{"formula": "AlH3 adsorbed on the (10-11) facet of Ni2Al3 with Al as the terminating layer", "xc": "rev-vdW-DF2", "remark": "this method missed its lab check on binding energies", "harmonic-oscillator adsorption free energy at 10 Pa, 200 °C [eV]": -1.09, "harmonic-oscillator adsorption free energy at 10 Pa, 300 °C [eV]": -0.84, "harmonic-oscillator adsorption free energy at 10 Pa, 400 °C [eV]": -0.58}
{"formula": "Al(C2H5)2F(ads) on RuAl(110) with Al/Ru termination", "xc": "rev-vdW-DF2", "remark": "this method missed its lab check on binding energies", "harmonic-oscillator adsorption free energy at 10 Pa, 200 °C [eV]": -0.59, "harmonic-oscillator adsorption free energy at 10 Pa, 300 °C [eV]": -0.29, "harmonic-oscillator adsorption free energy at 10 Pa, 400 °C [eV]": 0.01}
{"formula": "cod adsorbed on Al/Cu-terminated θ-CuAl2(101)", "case": "cod: 1,5-cyclooctadiene", "xc": "optB88-vdW//rev-vdW-DF2", "remark": "the same calculation in rev-vdW-DF2 missed its lab check on binding energies", "harmonic-oscillator adsorption free energy at 10 Pa, 200 °C [eV]": 0.46, "harmonic-oscillator adsorption free energy at 10 Pa, 300 °C [eV]": 0.70, "harmonic-oscillator adsorption free energy at 10 Pa, 400 °C [eV]": 0.94}
{"formula": "Rh(100) with adsorbed PH3", "xc": "r2SCAN+rVV10//rev-vdW-DF2", "remark": "the same calculation in rev-vdW-DF2 missed its lab check on binding energies", "harmonic-oscillator adsorption free energy at 10 Pa, 200 °C [eV]": -0.88, "harmonic-oscillator adsorption free energy at 10 Pa, 300 °C [eV]": -0.66, "harmonic-oscillator adsorption free energy at 10 Pa, 400 °C [eV]": -0.44}
{"formula": "HfBr4(ads) on HfN(100) with Hf/N termination", "xc": "rev-vdW-DF2", "remark": "this method missed its lab check on binding energies", "harmonic-oscillator adsorption free energy at 10 Pa, 200 °C [eV]": -3.03, "harmonic-oscillator adsorption free energy at 10 Pa, 300 °C [eV]": -2.75, "harmonic-oscillator adsorption free energy at 10 Pa, 400 °C [eV]": -2.46}
{"formula": "CH3F on aluminum-terminated D0₂₃-structured ZrAl3(110)", "xc": "r2SCAN+rVV10//rev-vdW-DF2", "remark": "the same calculation in rev-vdW-DF2 missed its lab check on binding energies", "harmonic-oscillator adsorption free energy at 10 Pa, 200 °C [eV]": 0.69, "harmonic-oscillator adsorption free energy at 10 Pa, 300 °C [eV]": 0.89, "harmonic-oscillator adsorption free energy at 10 Pa, 400 °C [eV]": 1.09}
{"formula": "CH3Cl* on tetragonal MoSi2(110) (Mo/Si termination)", "xc": "optB88-vdW//rev-vdW-DF2", "remark": "the same calculation in rev-vdW-DF2 missed its lab check on binding energies", "harmonic-oscillator adsorption free energy at 10 Pa, 200 °C [eV]": 0.35, "harmonic-oscillator adsorption free energy at 10 Pa, 300 °C [eV]": 0.57, "harmonic-oscillator adsorption free energy at 10 Pa, 400 °C [eV]": 0.78}
{"formula": "Pt(111) with adsorbed Al(CH3)2F", "xc": "r2SCAN+rVV10//rev-vdW-DF2", "remark": "the same calculation in rev-vdW-DF2 missed its lab check on binding energies; a bond is so stretched that an adsorbate may be little more than its pieces", "harmonic-oscillator adsorption free energy at 10 Pa, 200 °C [eV]": -1.48, "harmonic-oscillator adsorption free energy at 10 Pa, 300 °C [eV]": -1.19, "harmonic-oscillator adsorption free energy at 10 Pa, 400 °C [eV]": -0.91}
{"formula": "Al(CH3)Cl2 adsorbed on Al-terminated NiAl(100)", "xc": "rev-vdW-DF2", "remark": "this method missed its lab check on binding energies", "harmonic-oscillator adsorption free energy at 10 Pa, 200 °C [eV]": -1.25, "harmonic-oscillator adsorption free energy at 10 Pa, 300 °C [eV]": -0.99, "harmonic-oscillator adsorption free energy at 10 Pa, 400 °C [eV]": -0.73}
{"formula": "SiH3Br adsorbed on Sc/Si-terminated ScSi(010) (axes c < a < b)", "xc": "RPBE//rev-vdW-DF2", "remark": "the same calculation in rev-vdW-DF2 missed its lab check on binding energies; some starts fell apart, so it may be short-lived", "harmonic-oscillator adsorption free energy at 10 Pa, 200 °C [eV]": 0.21, "harmonic-oscillator adsorption free energy at 10 Pa, 300 °C [eV]": 0.46, "harmonic-oscillator adsorption free energy at 10 Pa, 400 °C [eV]": 0.70}
{"formula": "cyclo[C(CH3)CH2CH2CH2CH] adsorbed on Si-terminated HfSi(210) (axes b < c < a)", "xc": "r2SCAN+rVV10//rev-vdW-DF2", "remark": "the same calculation in rev-vdW-DF2 missed its lab check on binding energies", "harmonic-oscillator adsorption free energy at 10 Pa, 200 °C [eV]": 0.29, "harmonic-oscillator adsorption free energy at 10 Pa, 300 °C [eV]": 0.54, "harmonic-oscillator adsorption free energy at 10 Pa, 400 °C [eV]": 0.80}